Calculated properties

gaseous ZnH(SMe), name: hydrido(methanethiolato)zinc by binary-encounter-Bethe (BEB) theory on G0W0 levels//ωB97X-D3(BJ) (remark: not checked against measurements) -> electron-impact total ionization cross section (TICS) at 10 eV 0.198 Å², electron-impact total ionization cross section (TICS) at 12 eV 0.919 Å², electron-impact total ionization cross section (TICS) at 15 eV 2.31 Å², electron-impact total ionization cross section (TICS) at 20 eV 4.72 Å², electron-impact total ionization cross section (TICS) at 30 eV 7.97 Å², electron-impact total ionization cross section (TICS) at 50 eV 10.4 Å²
gaseous GeMe(OMe)2, name: dimethoxo(methyl)germanium by binary-encounter-Bethe (BEB) theory on G0W0 levels//ωB97X-D3(BJ) (remark: not checked against measurements) -> electron-impact total ionization cross section (TICS) at 10 eV 0.200 Å², electron-impact total ionization cross section (TICS) at 12 eV 0.740 Å², electron-impact total ionization cross section (TICS) at 15 eV 2.17 Å², electron-impact total ionization cross section (TICS) at 20 eV 5.73 Å², electron-impact total ionization cross section (TICS) at 30 eV 11.0 Å², electron-impact total ionization cross section (TICS) at 50 eV 15.4 Å²
gaseous WF, name: tungsten monofluoride by binary-encounter-Bethe (BEB) theory on Hartree-Fock orbitals with an ωB97M-V threshold (remark: not checked against measurements; its ionization threshold is unsure) -> electron-impact total ionization cross section (TICS) at 10 eV 0.437 Å², electron-impact total ionization cross section (TICS) at 12 eV 1.21 Å²
gaseous Sc(NH2)(OEt)2, name: amidodiethoxoscandium by binary-encounter-Bethe (BEB) theory on G0W0 levels//ωB97X-D3(BJ) (remark: not checked against measurements) -> electron-impact total ionization cross section (TICS) at 10 eV 0.143 Å², electron-impact total ionization cross section (TICS) at 12 eV 1.14 Å², electron-impact total ionization cross section (TICS) at 15 eV 3.39 Å², electron-impact total ionization cross section (TICS) at 20 eV 8.24 Å², electron-impact total ionization cross section (TICS) at 30 eV 15.2 Å², electron-impact total ionization cross section (TICS) at 50 eV 21.1 Å²
gaseous SiH2(NSi2H6), name: (disilylamido)dihydridosilicon by binary-encounter-Bethe (BEB) theory on G0W0 levels//ωB97X-D3(BJ) (remark: not checked against measurements) -> electron-impact total ionization cross section (TICS) at 10 eV 0.276 Å², electron-impact total ionization cross section (TICS) at 12 eV 0.703 Å², electron-impact total ionization cross section (TICS) at 15 eV 2.61 Å², electron-impact total ionization cross section (TICS) at 20 eV 6.43 Å², electron-impact total ionization cross section (TICS) at 30 eV 11.5 Å², electron-impact total ionization cross section (TICS) at 50 eV 14.7 Å²
gaseous Ga(NH2)3, name: triamidogallium by binary-encounter-Bethe (BEB) theory on G0W0 levels//ωB97X-D3(BJ) (remark: not checked against measurements) -> electron-impact total ionization cross section (TICS) at 10 eV 0.147 Å², electron-impact total ionization cross section (TICS) at 12 eV 0.823 Å², electron-impact total ionization cross section (TICS) at 15 eV 2.06 Å², electron-impact total ionization cross section (TICS) at 20 eV 4.40 Å², electron-impact total ionization cross section (TICS) at 30 eV 7.73 Å², electron-impact total ionization cross section (TICS) at 50 eV 10.7 Å²
gaseous Ru(EtCp)Et(CO)2, name: dicarbonyl(ethyl)(ethylcyclopentadienyl)ruthenium by binary-encounter-Bethe (BEB) theory on G0W0 levels//ωB97X-D3(BJ) (remark: not checked against measurements) -> electron-impact total ionization cross section (TICS) at 10 eV 0.895 Å², electron-impact total ionization cross section (TICS) at 12 eV 2.42 Å², electron-impact total ionization cross section (TICS) at 15 eV 5.84 Å², electron-impact total ionization cross section (TICS) at 20 eV 13.5 Å², electron-impact total ionization cross section (TICS) at 30 eV 24.8 Å², electron-impact total ionization cross section (TICS) at 50 eV 34.1 Å²
gaseous 1-C6H12, name: 1-hexene by binary-encounter-Bethe (BEB) theory on G0W0 levels//ωB97X-D3(BJ) (remark: not checked against measurements) -> electron-impact total ionization cross section (TICS) at 10 eV 0.0330 Å², electron-impact total ionization cross section (TICS) at 12 eV 0.358 Å², electron-impact total ionization cross section (TICS) at 15 eV 2.04 Å², electron-impact total ionization cross section (TICS) at 20 eV 5.88 Å², electron-impact total ionization cross section (TICS) at 30 eV 11.6 Å², electron-impact total ionization cross section (TICS) at 50 eV 16.1 Å²
gaseous BCl(OtBu), name: (tert-butoxo)chloroboron by binary-encounter-Bethe (BEB) theory on G0W0 levels//ωB97X-D3(BJ) (remark: not checked against measurements) -> electron-impact total ionization cross section (TICS) at 10 eV 0.199 Å², electron-impact total ionization cross section (TICS) at 12 eV 0.463 Å², electron-impact total ionization cross section (TICS) at 15 eV 1.97 Å², electron-impact total ionization cross section (TICS) at 20 eV 5.97 Å², electron-impact total ionization cross section (TICS) at 30 eV 11.9 Å², electron-impact total ionization cross section (TICS) at 50 eV 16.9 Å²
gaseous FeI(CO)3, name: tricarbonyliodoiron by binary-encounter-Bethe (BEB) theory on Hartree-Fock orbitals with an ωB97M-V threshold (remark: not checked against measurements; a ground state's spin is unsure) -> electron-impact total ionization cross section (TICS) at 10 eV 0.493 Å², electron-impact total ionization cross section (TICS) at 12 eV 1.72 Å²
gaseous VCl3I, name: trichloroiodovanadium by binary-encounter-Bethe (BEB) theory on Hartree-Fock orbitals with an ωB97M-V threshold (remark: not checked against measurements; its ionization threshold is unsure) -> electron-impact total ionization cross section (TICS) at 10 eV 0.0166 Å², electron-impact total ionization cross section (TICS) at 12 eV 0.400 Å², electron-impact total ionization cross section (TICS) at 15 eV 2.12 Å²
gaseous SnCl2(OH2), name: aquadichlorotin by binary-encounter-Bethe (BEB) theory on G0W0 levels//ωB97X-D3(BJ) (remark: not checked against measurements) -> electron-impact total ionization cross section (TICS) at 10 eV 0.0376 Å², electron-impact total ionization cross section (TICS) at 12 eV 0.655 Å², electron-impact total ionization cross section (TICS) at 15 eV 2.79 Å², electron-impact total ionization cross section (TICS) at 20 eV 6.07 Å², electron-impact total ionization cross section (TICS) at 30 eV 10.3 Å², electron-impact total ionization cross section (TICS) at 50 eV 13.3 Å²
gaseous C6H5Br, name: bromobenzene by binary-encounter-Bethe (BEB) theory on G0W0 levels//ωB97X-D3(BJ) (remark: not checked against measurements) -> electron-impact total ionization cross section (TICS) at 10 eV 0.218 Å², electron-impact total ionization cross section (TICS) at 12 eV 1.16 Å², electron-impact total ionization cross section (TICS) at 15 eV 3.31 Å², electron-impact total ionization cross section (TICS) at 20 eV 7.26 Å², electron-impact total ionization cross section (TICS) at 30 eV 12.8 Å², electron-impact total ionization cross section (TICS) at 50 eV 17.2 Å²
gaseous Te(vinyl)Cl, name: chloro(vinyl)tellurium by binary-encounter-Bethe (BEB) theory on G0W0 levels//ωB97X-D3(BJ) (remark: not checked against measurements) -> electron-impact total ionization cross section (TICS) at 10 eV 0.575 Å², electron-impact total ionization cross section (TICS) at 12 eV 1.37 Å², electron-impact total ionization cross section (TICS) at 15 eV 3.44 Å², electron-impact total ionization cross section (TICS) at 20 eV 6.74 Å², electron-impact total ionization cross section (TICS) at 30 eV 11.0 Å², electron-impact total ionization cross section (TICS) at 50 eV 13.9 Å²
gaseous BMe2(NC4H8), name: dimethyl(pyrrolidino)borane by binary-encounter-Bethe (BEB) theory on G0W0 levels//ωB97X-D3(BJ) (remark: not checked against measurements) -> electron-impact total ionization cross section (TICS) at 10 eV 0.145 Å², electron-impact total ionization cross section (TICS) at 12 eV 0.599 Å², electron-impact total ionization cross section (TICS) at 15 eV 2.77 Å², electron-impact total ionization cross section (TICS) at 20 eV 7.69 Å², electron-impact total ionization cross section (TICS) at 30 eV 14.9 Å², electron-impact total ionization cross section (TICS) at 50 eV 20.7 Å²